Crystal	Case	Theory	Remark	Quadrupole coupling C_Q of ¹⁷O [MHz]	Field-gradient asymmetry η
a-InGaZnO4 cooled at a rate of 3 × 10¹² K/s	O atom (neighbours Ga at 1.88 Å (which has 3 O), Ga at 1.89 Å (4 O), In at 2.16 Å (5 O); 2.55 Å from the defect) at interstitial H (charge -1; as H on metal; nearest metals Ga at 1.6 Å, In at 2.1 Å, Zn at 2.6 Å, Zn at 3.2 Å and Zn at 3.3 Å)	LAK on r²SCAN geometries	such values missed their lab check; a learned potential made the glass; usually not the lowest form at this charge; includes a lasting rearrangement of the glass	4.81	0.60